Relaxed structures from a DFT study of RuCp2 adsorbed on bare ZrN(100)

They can include metastable forms and reference structures, such as a clean host or a free molecule. Learned potentials proposed many of the starting structures, and made any amorphous part.

A slab (C10H10N52RuZr52), relaxed in r2SCAN+rVV10 with the first 52 atoms held:
125
Lattice="11.6696 0 0 0 11.6696 0 0 0 28" pbc="T T F"
N 0 0 5
Zr 2.244 0.449 5
N 4.488 0.898 5
Zr 6.732 1.347 5
N 8.977 1.795 5
Zr 11.221 2.244 5
N 1.795 2.693 5
Zr 4.04 3.142 5
N 6.284 3.591 5
Zr 8.528 4.04 5
N 10.772 4.488 5
Zr 1.347 4.937 5
N 3.591 5.386 5
Zr 5.835 5.835 5
N 8.079 6.284 5
Zr 10.323 6.732 5
N 0.898 7.181 5
Zr 3.142 7.63 5
N 5.386 8.079 5
Zr 7.63 8.528 5
N 9.874 8.977 5
Zr 0.449 9.425 5
N 2.693 9.874 5
Zr 4.937 10.323 5
N 7.181 10.772 5
Zr 9.425 11.221 5
Zr 0 0 7.289
N 2.244 0.449 7.289
Zr 4.488 0.898 7.289
N 6.732 1.347 7.289
Zr 8.977 1.795 7.289
N 11.221 2.244 7.289
Zr 1.795 2.693 7.289
N 4.04 3.142 7.289
Zr 6.284 3.591 7.289
N 8.528 4.04 7.289
Zr 10.772 4.488 7.289
N 1.347 4.937 7.289
Zr 3.591 5.386 7.289
N 5.835 5.835 7.289
Zr 8.079 6.284 7.289
N 10.323 6.732 7.289
Zr 0.898 7.181 7.289
N 3.142 7.63 7.289
Zr 5.386 8.079 7.289
N 7.63 8.528 7.289
Zr 9.874 8.977 7.289
N 0.449 9.425 7.289
Zr 2.693 9.874 7.289
N 4.937 10.323 7.289
Zr 7.181 10.772 7.289
N 9.425 11.221 7.289
Zr 2.222 0.43 9.565
N 4.474 0.893 9.611
Zr 6.734 1.355 9.588
N 8.982 1.787 9.626
Zr 11.219 2.219 9.565
N 1.79 2.695 9.634
Zr 4.051 3.139 9.583
N 6.283 3.59 9.598
Zr 8.515 4.04 9.586
N 10.773 4.489 9.637
Zr 1.343 4.963 9.564
N 3.583 5.393 9.619
Zr 5.833 5.826 9.584
N 8.095 6.289 9.614
Zr 10.344 6.756 9.562
Zr 3.115 7.632 9.566
N 5.375 8.082 9.624
Zr 7.635 8.525 9.572
Zr 0.447 9.423 9.591
Zr 4.93 10.328 9.574
N 7.191 10.771 9.621
Zr 9.451 11.217 9.564
N -0.001 0.003 9.671
N 0.898 7.178 9.675
N 9.873 8.978 9.671
N 2.69 9.873 9.68
N 0.454 9.424 11.691
N 2.241 0.46 11.841
Zr 4.504 0.909 11.771
Zr 8.976 1.798 11.797
N 11.22 2.292 11.804
Zr 1.796 2.69 11.768
Zr 6.282 3.589 11.779
Zr 10.774 4.498 11.774
N 1.349 4.895 11.814
Zr 3.593 5.381 11.777
Zr 8.058 6.271 11.769
N 10.305 6.724 11.807
N 3.156 7.634 11.81
Zr 5.399 8.075 11.772
Zr 7.161 10.777 11.771
N 9.399 11.217 11.783
N 6.738 1.341 11.931
N 4.035 3.135 11.923
N 8.535 4.048 11.925
N 5.827 5.84 11.93
N 7.645 8.531 11.917
Zr 9.884 8.986 11.913
Zr 2.687 9.87 11.89
N 4.916 10.317 11.922
Zr 11.662 0.002 12.083
Zr 0.907 7.176 12.114
Ru 0.335 9.421 13.667
H 2.538 5.518 14.245
H 9.766 1.919 14.262
H 0.765 1.825 14.383
H 11.543 5.253 14.359
C 0.111 0.964 14.461
C 10.352 1.023 14.474
C 0.42 6.182 14.484
C 1.837 6.32 14.453
C 2.166 7.571 15.003
C 0.487 11.381 15.04
C 9.861 11.513 15.031
C 11.554 7.366 15.062
H 3.169 7.952 15.143
H 8.816 11.266 15.171
H 10.52 7.488 15.354
C 0.973 8.216 15.447
C 10.957 10.683 15.396
H 1.483 11.168 15.406
H 10.864 9.873 16.103
H 0.958 8.952 16.239

A slab (C10H10N52RuZr52), relaxed in r2SCAN+rVV10 with the first 52 atoms held:
125
Lattice="11.6696 0 0 0 11.6696 0 0 0 28" pbc="T T F"
N 0 0 5
Zr 2.244 0.449 5
N 4.488 0.898 5
Zr 6.732 1.347 5
N 8.977 1.795 5
Zr 11.221 2.244 5
N 1.795 2.693 5
Zr 4.04 3.142 5
N 6.284 3.591 5
Zr 8.528 4.04 5
N 10.772 4.488 5
Zr 1.347 4.937 5
N 3.591 5.386 5
Zr 5.835 5.835 5
N 8.079 6.284 5
Zr 10.323 6.732 5
N 0.898 7.181 5
Zr 3.142 7.63 5
N 5.386 8.079 5
Zr 7.63 8.528 5
N 9.874 8.977 5
Zr 0.449 9.425 5
N 2.693 9.874 5
Zr 4.937 10.323 5
N 7.181 10.772 5
Zr 9.425 11.221 5
Zr 0 0 7.289
N 2.244 0.449 7.289
Zr 4.488 0.898 7.289
N 6.732 1.347 7.289
Zr 8.977 1.795 7.289
N 11.221 2.244 7.289
Zr 1.795 2.693 7.289
N 4.04 3.142 7.289
Zr 6.284 3.591 7.289
N 8.528 4.04 7.289
Zr 10.772 4.488 7.289
N 1.347 4.937 7.289
Zr 3.591 5.386 7.289
N 5.835 5.835 7.289
Zr 8.079 6.284 7.289
N 10.323 6.732 7.289
Zr 0.898 7.181 7.289
N 3.142 7.63 7.289
Zr 5.386 8.079 7.289
N 7.63 8.528 7.289
Zr 9.874 8.977 7.289
N 0.449 9.425 7.289
Zr 2.693 9.874 7.289
N 4.937 10.323 7.289
Zr 7.181 10.772 7.289
N 9.425 11.221 7.289
Zr 2.223 0.431 9.566
N 4.474 0.893 9.611
Zr 6.735 1.355 9.589
N 8.982 1.787 9.627
Zr 11.219 2.22 9.565
N 1.79 2.696 9.633
Zr 4.051 3.139 9.583
N 6.283 3.59 9.598
Zr 8.516 4.039 9.586
N 10.773 4.489 9.637
Zr 1.343 4.964 9.565
N 3.583 5.393 9.618
Zr 5.833 5.827 9.584
N 8.095 6.288 9.614
Zr 10.344 6.756 9.562
Zr 3.115 7.632 9.567
N 5.376 8.082 9.625
Zr 7.635 8.526 9.572
Zr 0.447 9.422 9.59
Zr 4.93 10.328 9.574
N 7.19 10.771 9.621
Zr 9.45 11.217 9.564
N -0.001 0.003 9.67
N 0.899 7.178 9.675
N 9.873 8.977 9.668
N 2.69 9.873 9.68
N 0.455 9.424 11.689
N 2.238 0.462 11.849
Zr 4.503 0.909 11.771
Zr 8.976 1.796 11.802
N 11.222 2.292 11.805
Zr 1.798 2.692 11.768
Zr 6.282 3.589 11.779
Zr 10.774 4.498 11.774
N 1.349 4.897 11.817
Zr 3.594 5.381 11.775
Zr 8.058 6.271 11.769
N 10.304 6.723 11.806
N 3.155 7.635 11.814
Zr 5.398 8.076 11.772
Zr 7.161 10.778 11.772
N 9.398 11.218 11.779
N 6.738 1.34 11.931
N 4.035 3.135 11.923
N 8.535 4.048 11.925
N 5.827 5.84 11.93
N 7.643 8.53 11.916
Zr 9.884 8.986 11.915
Zr 2.688 9.872 11.886
N 4.916 10.317 11.923
Zr 11.662 -0.001 12.074
Zr 0.909 7.179 12.116
Ru 0.307 9.42 13.664
H 2.536 5.577 14.248
H 9.696 1.942 14.269
H 0.691 1.802 14.391
H 11.549 5.238 14.364
C 0.023 0.952 14.469
C 10.266 1.034 14.475
C 0.401 6.18 14.5
C 1.812 6.36 14.451
C 2.107 7.626 14.993
C 0.378 11.364 15.049
C 9.753 11.53 15.025
C 11.505 7.346 15.079
H 3.1 8.032 15.133
H 8.704 11.299 15.162
H 10.467 7.446 15.364
C 10.834 10.682 15.387
H 1.366 11.141 15.431
C 0.899 8.231 15.456
H 10.727 9.851 16.067
H 0.864 8.963 16.251

A slab (C10H10N52RuZr52), relaxed in rev-vdW-DF2 with the first 52 atoms held:
125
Lattice="11.6754 0 0 0 11.6754 0 0 0 28.014" pbc="T T F"
N 0 0 5.003
Zr 2.245 0.449 5.003
N 4.49 0.898 5.003
Zr 6.735 1.348 5.003
N 8.982 1.796 5.003
Zr 11.227 2.245 5.003
N 1.796 2.694 5.003
Zr 4.042 3.144 5.003
N 6.287 3.593 5.003
Zr 8.532 4.042 5.003
N 10.777 4.49 5.003
Zr 1.348 4.939 5.003
N 3.593 5.389 5.003
Zr 5.838 5.838 5.003
N 8.083 6.287 5.003
Zr 10.328 6.735 5.003
N 0.898 7.185 5.003
Zr 3.144 7.634 5.003
N 5.389 8.083 5.003
Zr 7.634 8.532 5.003
N 9.879 8.982 5.003
Zr 0.449 9.43 5.003
N 2.694 9.879 5.003
Zr 4.939 10.328 5.003
N 7.185 10.777 5.003
Zr 9.43 11.227 5.003
Zr 0 0 7.293
N 2.245 0.449 7.293
Zr 4.49 0.898 7.293
N 6.735 1.348 7.293
Zr 8.982 1.796 7.293
N 11.227 2.245 7.293
Zr 1.796 2.694 7.293
N 4.042 3.144 7.293
Zr 6.287 3.593 7.293
N 8.532 4.042 7.293
Zr 10.777 4.49 7.293
N 1.348 4.939 7.293
Zr 3.593 5.389 7.293
N 5.838 5.838 7.293
Zr 8.083 6.287 7.293
N 10.328 6.735 7.293
Zr 0.898 7.185 7.293
N 3.144 7.634 7.293
Zr 5.389 8.083 7.293
N 7.634 8.532 7.293
Zr 9.879 8.982 7.293
N 0.449 9.43 7.293
Zr 2.694 9.879 7.293
N 4.939 10.328 7.293
Zr 7.185 10.777 7.293
N 9.43 11.227 7.293
Zr 2.226 0.429 9.569
N 4.479 0.894 9.618
Zr 6.739 1.355 9.585
N 8.986 1.79 9.622
Zr 11.227 2.222 9.569
N 1.793 2.695 9.633
Zr 4.05 3.141 9.586
N 6.287 3.592 9.606
Zr 8.524 4.044 9.586
N 10.78 4.49 9.633
Zr 1.346 4.963 9.569
N 3.588 5.394 9.621
Zr 5.835 5.83 9.585
N 8.095 6.291 9.618
Zr 10.348 6.757 9.569
Zr 3.119 7.637 9.57
N 5.381 8.085 9.623
Zr 7.641 8.53 9.577
Zr 0.449 9.43 9.603
Zr 4.933 10.331 9.578
N 7.192 10.776 9.623
Zr 9.454 11.223 9.57
N 0 0.002 9.673
N 0.898 7.183 9.674
N 9.88 8.983 9.675
N 2.692 9.878 9.676
N 0.45 9.43 11.711
N 2.255 0.458 11.833
Zr 4.505 0.909 11.777
Zr 8.983 1.8 11.789
N 11.224 2.292 11.814
Zr 1.795 2.687 11.775
Zr 6.287 3.592 11.786
Zr 10.779 4.5 11.775
N 1.35 4.894 11.816
Zr 3.591 5.385 11.786
Zr 8.068 6.276 11.777
N 10.316 6.728 11.829
N 3.167 7.637 11.808
Zr 5.403 8.079 11.775
Zr 7.169 10.782 11.775
N 9.404 11.223 11.804
N 6.741 1.343 11.927
N 4.039 3.135 11.923
N 8.536 4.05 11.924
N 5.833 5.841 11.927
N 7.649 8.536 11.922
Zr 9.883 8.987 11.902
Zr 2.69 9.875 11.9
N 4.923 10.324 11.923
Zr 11.663 0.016 12.082
Zr 0.911 7.168 12.088
Ru 0.432 9.43 13.689
H 9.915 1.82 14.24
H 2.627 5.405 14.241
H 0.926 1.874 14.372
H 11.616 5.295 14.368
C 0.311 0.974 14.452
C 10.554 0.954 14.452
C 0.539 6.206 14.454
C 1.97 6.257 14.45
C 0.07 7.428 15.04
C 2.373 7.476 15.018
C 0.754 11.418 15.04
C 10.124 11.421 15.021
H 3.404 7.801 15.16
H 9.087 11.117 15.16
H 10.721 7.581 15.378
C 1.216 8.207 15.436
C 11.265 10.661 15.428
H 1.772 11.251 15.392
H 1.251 8.944 16.237
H 11.213 9.913 16.216

A slab (C10H10N52RuZr52), relaxed in vdW-DF2 with the first 52 atoms held:
125
Lattice="11.9497 0 0 0 11.9497 0 0 0 28.672" pbc="T T F"
N 0 0 5.12
Zr 2.298 0.46 5.12
N 4.596 0.92 5.12
Zr 6.894 1.379 5.12
N 9.192 1.838 5.12
Zr 11.49 2.298 5.12
N 1.838 2.758 5.12
Zr 4.137 3.217 5.12
N 6.435 3.677 5.12
Zr 8.733 4.137 5.12
N 11.03 4.596 5.12
Zr 1.379 5.056 5.12
N 3.677 5.515 5.12
Zr 5.975 5.975 5.12
N 8.273 6.435 5.12
Zr 10.571 6.894 5.12
N 0.92 7.353 5.12
Zr 3.217 7.813 5.12
N 5.515 8.273 5.12
Zr 7.813 8.733 5.12
N 10.111 9.192 5.12
Zr 0.46 9.651 5.12
N 2.758 10.111 5.12
Zr 5.056 10.571 5.12
N 7.353 11.03 5.12
Zr 9.651 11.49 5.12
Zr 0 0 7.464
N 2.298 0.46 7.464
Zr 4.596 0.92 7.464
N 6.894 1.379 7.464
Zr 9.192 1.838 7.464
N 11.49 2.298 7.464
Zr 1.838 2.758 7.464
N 4.137 3.217 7.464
Zr 6.435 3.677 7.464
N 8.733 4.137 7.464
Zr 11.03 4.596 7.464
N 1.379 5.056 7.464
Zr 3.677 5.515 7.464
N 5.975 5.975 7.464
Zr 8.273 6.435 7.464
N 10.571 6.894 7.464
Zr 0.92 7.353 7.464
N 3.217 7.813 7.464
Zr 5.515 8.273 7.464
N 7.813 8.733 7.464
Zr 10.111 9.192 7.464
N 0.46 9.651 7.464
Zr 2.758 10.111 7.464
N 5.056 10.571 7.464
Zr 7.353 11.03 7.464
N 9.651 11.49 7.464
Zr 2.286 0.45 9.795
Zr 6.918 1.371 9.799
Zr 11.47 2.281 9.817
Zr 4.141 3.221 9.807
N 6.436 3.669 9.845
Zr 8.732 4.118 9.819
Zr 1.377 5.057 9.802
Zr 5.982 5.976 9.806
Zr 10.57 6.9 9.801
Zr 3.212 7.82 9.8
Zr 7.822 8.752 9.815
Zr 0.45 9.657 9.848
Zr 5.068 10.575 9.812
Zr 9.645 11.495 9.813
N 11.944 0.002 9.906
N 4.595 0.918 9.863
N 9.191 1.829 9.888
N 1.829 2.751 9.873
N 11.03 4.592 9.873
N 3.676 5.525 9.855
N 8.282 6.439 9.869
N 0.92 7.349 9.884
N 5.52 8.277 9.871
N 10.108 9.194 9.903
N 2.765 10.115 9.887
N 7.356 11.033 9.898
N 0.466 9.649 11.973
N 2.31 0.484 12.117
Zr 4.596 0.941 12.055
N 6.863 1.399 12.056
Zr 1.844 2.767 12.072
Zr 6.428 3.687 12.057
Zr 11.02 4.579 12.076
Zr 3.697 5.506 12.062
Zr 8.268 6.42 12.071
N 10.562 6.865 12.123
N 3.255 7.795 12.11
Zr 5.535 8.266 12.074
N 9.641 11.491 12.065
Zr 11.938 0.004 12.212
Zr 9.169 1.841 12.202
N 11.487 2.289 12.195
N 4.136 3.215 12.191
N 8.726 4.135 12.194
N 1.378 5.065 12.189
N 5.973 5.98 12.187
Zr 0.92 7.325 12.169
N 7.825 8.737 12.196
Zr 10.102 9.2 12.206
Zr 2.782 10.117 12.173
N 5.047 10.577 12.196
Zr 7.35 11.047 12.202
Ru 0.589 9.54 13.961
C 7.512 0.981 14.9
C 8.833 1.507 14.938
H 6.603 1.563 14.856
C 7.585 11.512 14.966
C 9.725 0.394 15.148
H 9.08 2.55 15.104
H 6.742 10.855 15.147
C 8.969 11.168 15.167
H 10.797 0.469 15.266
H 9.352 10.166 15.297
H 1.263 6.911 15.499
H 3.194 8.797 15.484
C 1.119 7.968 15.668
C 2.146 8.968 15.675
C 11.837 8.601 16.038
C 1.545 10.214 16.045
H 10.886 8.108 16.165
H 2.062 11.152 16.172
C 0.153 9.984 16.272
H 11.385 10.715 16.602
